Within DFT (PBEsol), TiO2 (space group #136) (same cell size and shape as SnO2) (remark: doubtful) is found to have a C11 of 145.6 GPa, a C12 of 33.72 GPa, a Poisson's ratio from the Hill-averaged bulk and shear moduli of 0.181 and a longitudinal sound speed in the polycrystalline material of 7.451 km s⁻¹. Experiment gives unstrained TiO2 (rutile, P42/mnm) a C11 of 271.43 GPa (single crystal, 298 K), a C12 of 176 GPa (single crystal, 293 K), a Poisson's ratio of 0.28 and a longitudinal speed of sound of 9.262 km/s (single crystal, 298 K, Hill average from single-crystal constants, ultrasonic pulse).
Al3CuCo (space group #107) was studied in PET-OMat-S (machine-learned potential), where its C11 equals 173.8 GPa, its C12 equals 80.73 GPa, its C13 equals 100.5 GPa, its C33 equals 125.0 GPa and its C44 equals -19.32 GPa.
Within SevenNet-l3i5 (machine-learned potential), La2YLuO6 (space group P3m1) is found to have a C11 of 192.4 GPa, a C12 of 136.4 GPa, a C13 of 78.03 GPa, a C33 of 140.2 GPa and a C44 of 56.47 GPa.
Within CHGNet 0.3.0 (machine-learned potential), VTiO4 (space group #166) is found to have a C11 of 301.9 GPa, a C12 of 178.7 GPa, a C13 of 234.3 GPa, a C33 of 279.5 GPa and a C44 of 107.9 GPa.
ZnMoCs2F6 (space group #225) was studied in MACE-MPA-0 (machine-learned potential), where its C11 equals 29.46 GPa, its C12 equals 11.03 GPa and its C44 equals -0.89 GPa.
NiGe (space group #221) was studied in MACE-MPA-0 (machine-learned potential), where its C11 equals 133.8 GPa, its C12 equals 109.4 GPa and its C44 equals -9.33 GPa.
Within DFT (PBEsol), ZnMgSbI (space group #156) (remark: doubtful: the cell is unstable against strain in DFT) is found to have a C11 of 32.53 GPa, a C12 of 40.08 GPa, a C13 of 13.29 GPa, a C33 of 35.75 GPa and a C44 of 5.84 GPa.
Ni2WSb (space group Fm-3m) was studied in DFT (PBE) (remark: doubtful: the cell is unstable against strain in DFT), where its C11 equals 137.8 GPa, its C12 equals 193.0 GPa and its C44 equals 41.23 GPa.
Y2Pt2PSb (space group R3m) was studied in MACE-MPA-0 (machine-learned potential) (remark: doubtful: the cell is unstable against strain in DFT), where its C11 equals 137.6 GPa, its C12 equals 94.80 GPa, its C13 equals 74.95 GPa, its C33 equals 178.0 GPa and its C44 equals -6.67 GPa.
PbGeCO (space group #160) was studied in SevenNet-0 (machine-learned potential), where its C11 equals 45.15 GPa, its C12 equals 211.2 GPa, its C13 equals 62.47 GPa, its C33 equals 69.71 GPa and its C44 equals 19.98 GPa.
NdAl2BO6 (space group R32) was studied in MACE-MPA-0 (machine-learned potential) (remark: not the ground state), where its C11 equals 197.8 GPa, its C12 equals 252.2 GPa, its C13 equals 37.68 GPa, its C33 equals 266.9 GPa and its C44 equals -17.47 GPa.
Within SevenNet-0 (machine-learned potential), Ru2Mg (space group #227) is found to have a C11 of 163.7 GPa, a C12 of 170.8 GPa and a C44 of 43.07 GPa.
MgSn (space group #225) was studied in PET-OMat-S (machine-learned potential) (remark: doubtful: the cell is unstable against strain in DFT), where its C11 equals 93.74 GPa, its C12 equals 27.91 GPa and its C44 equals -4.07 GPa.
Te (space group Pm-3m) was studied in CHGNet 0.3.0 (machine-learned potential), where its C11 equals 44.29 GPa, its C12 equals 56.92 GPa and its C44 equals 1.66 GPa.
NiIrGeSi (space group #99) was studied in SevenNet-0 (machine-learned potential), where its C11 equals 167.7 GPa, its C12 equals 190.4 GPa, its C13 equals 105.3 GPa, its C33 equals 275.9 GPa and its C44 equals 24.28 GPa.
L12 Pt3Fe (space group Pm-3m) was studied in DFT (PBE) (remark: not the ground state), where its C11 equals 307.3 GPa, its C12 equals 192.9 GPa, its C44 equals 117.2 GPa, its Poisson's ratio from the Hill-averaged bulk and shear moduli equals 0.331, its longitudinal sound speed in the polycrystalline material equals 4.429 km s⁻¹ and its polycrystalline transverse sound velocity equals 2.225 km s⁻¹.
GaAl2NSb2 (space group P3m1) was studied in PET-MAD-S 1.6 (machine-learned potential), where its C11 equals -483.4 GPa, its C12 equals 608.4 GPa, its C13 equals 46.37 GPa, its C33 equals 154.0 GPa and its C44 equals -9.42 GPa.
SnO2 (space group #137) was studied in rigid-ion Morse (force field) (remark: doubtful: the cell is unstable against strain in DFT), where its C11 equals 322.9 GPa, its C12 equals 210.7 GPa, its C13 equals 23.69 GPa, its C33 equals 170.6 GPa and its C44 equals -14.41 GPa.
Cs (space group Im-3m) was studied in PET-OMat-S (machine-learned potential), where its C11 equals -4.89 GPa, its C12 equals 3.92 GPa and its C44 equals 1.52 GPa. In experiments on Cs (Im-3m), the C11 is 2.47 GPa (bcc, single crystal, 78 K), the C12 is 2.06 GPa (cubic, single crystal, 78 K) and the C44 is 1.48 GPa (bcc, single crystal, 78 K).
Cu2SnSiO6 (space group R3) was studied in MACE-MPA-0 (machine-learned potential), where its C11 equals 244.0 GPa, its C12 equals 146.2 GPa, its C13 equals 43.59 GPa, its C33 equals 111.5 GPa and its C44 equals -2.94 GPa.
Within PET-OMat-S+D3(BJ) (machine-learned potential), Y2S2Se (space group #164) is found to have a C11 of 46.86 GPa, a C12 of 27.62 GPa, a C13 of 15.86 GPa, a C33 of 24.01 GPa and a C44 of -5.92 GPa.
Within PET-OMat-S (machine-learned potential), InNiAuMn (space group #216) is found to have a C11 of 109.1 GPa, a C12 of 116.0 GPa and a C44 of 43.60 GPa.
Within EAM (force field), Ni2CoPd (space group #216) is found to have a C11 of 128.4 GPa, a C12 of 144.5 GPa and a C44 of 87.59 GPa.
Al2BiLaO6 (space group #164) was studied in DFT (PBE) (remark: doubtful: the cell is unstable against strain in DFT), where its C11 equals 131.5 GPa, its C12 equals 157.1 GPa, its C13 equals 135.0 GPa, its C33 equals 238.3 GPa and its C44 equals 103.0 GPa.